Simulation summary

surface dissociation of OH* to H* + O* on Ru(101̄5) precovered by oxygen (8.9 atoms nm⁻²), A = 1.35 nm²; RPBE//rev-vdW-DF2 (remark: not checked against measurements; the layer rearranges into a higher form than its reference, and a lower one may exist; the search may have missed a lower arrangement of the layer); reaction energy with each species adsorbed separately: 0.93 eV
bond-scission step acac(ad) → CH₃C(O)CHC(CH₂)O(ad) + H(ad) on the Mo(111) facet, acac: acetylacetonate; optB88-vdW//rev-vdW-DF2 (remark: not checked against measurements); reaction energy with each species adsorbed separately: -0.38 eV